Formula; Symmetry; Case; Theory; Remark; Formation energy [eV per atom]
Ti2TaNi6Pt3; Pmm2; -; r2SCAN meta-GGA; -; -0.53
Cu2HgCl4; I-42m; -; rSCAN; doubtful: it includes the strain energy of another functional's geometry; -0.66
GeSiN2O; P1; P1 ordered phase, 62% dissimilar pairs; GGA-PBE; -; -1.05
GaWN2; P63/mmc; -; WC; doubtful: it includes the strain energy of another functional's geometry; -0.40
W3VS8; P-6m2; -; PBE+D3(BJ); -; -0.97
CuSn3; Pm-3m; -; GGA-PBEsol; -; 0.20
Ti4Mo2BN; P-3m1; -; LAK; doubtful: it includes the strain energy of another functional's geometry; -0.41
ordered Sc0.5In0.5N; R-3m; -; DFT-LDA; -; -1.14